| Compound | Case | Method | Remark | F 1s core ionization energy (relative to the vacuum level of the surface with no adsorbate, calibrated using one experimental peak) [eV] |
|---|---|---|---|---|
| aminated (001)-oriented monoclinic HfO<sub>2</sub> with surface densities of 3.8 nm⁻² for bridging NH<sub>2</sub> and 3.8 nm⁻² for bridging OH | F atom (bonded to B) of intact adsorbed BF3, adsorption density 0.95 nm⁻² | HSE06 ΔSCF on r²SCAN+rVV10 geometries | its lab check passed, but had no case like this; the surface is metastable, as it has a lower form | 690.41 |